* ordered Ga0.5Al0.5N (R3m), +1% uniaxial strain along [11-20]: PET-OMat-S (machine-learned potential) elastic strain energy 1.080 meV/atom, uniaxial stress σ (positive in tension) 2.992 GPa
* BeGeK2Te4 (I-4), +3% biaxial strain in the (001) plane: PBEsol elastic strain energy 7.756 meV/atom, direction-averaged in-plane stress σip (positive for tension) 1.228 GPa